Calculated properties

| Crystal | Symmetry | System | Theory | Remark | Magnetic moment per atom [μ_B/atom] |
|---|---|---|---|---|---|
| Co4Pt5Ni | P4/mmm | (110) surface, 3.8 Å film | r2SCAN | - | 1.2 |
| Co₄InO₈ | F4̄3m, #216 | (001) surface plane, 4.1 Å thick | HSE06 | - | 0.1 |
| Sr2CoCuP2 | P-6m2 | (11-20) surface, 7.8 Å film | r2SCAN | - | 0.3 |
| NbCo₃ | Pmmn, #59 | (100) surface plane, 8.2 Å thick | r2SCAN | - | 0.7 |
| Sc₂Fe₂CSn₂ | C2/m, #12 | (010) surface plane, 6.7 Å thick | vdW-DF | - | 0.6 |
| RhPt₄ | - | film, in (110) orientation,, ≈9-Å-thick layer, film plane {210} in the underlying cubic frame, outermost Pt exchanged for Ni | PBEsol | doubtful | 0.2 |
| Rb₂RhCo₂S₄ | Fmmm, #69 | (110) surface plane, 9.8 Å thick | LDA | - | 0.4 |
| PdFeOTe | P4/nmm | (101) surface, 3.5 Å film | r2SCAN | doubtful: the cells may differ in a second way, such as a distortion that only some of them made, so their differences needn't come from the stated change | 0.9 |